CrZrS$_2$ (#164) | r2SCAN meta-GGA (remark: the magnetic order is undecided) | largest atomic magnetic moment 3.52 Bohr magnetons | μ_0M_s 0.68 T | magnitude of the spin polarization at the Fermi level 21 % | min(E$_{non}$-FM) − E$_{FM}$ 3.8 meV per magnetic atom